DFT results

Task: estimate the PBEsol result for the (010) orthorhombic Ta3CN2 surface in Amm2 (13.5 Å film).
Answer: E_surf 3.80 J/m2

Task: estimate the LDA result for trigonal Ru2Rh3Co3 in P3m1.
Answer: D(E) averaged from about 0.4 eV below to about 0.4 eV above E_F 1.256 states/eV per atom, spin polarization ratio near the Fermi energy -16.76 % and largest local spin magnetic moment μ_spin 1.833 Bohr magnetons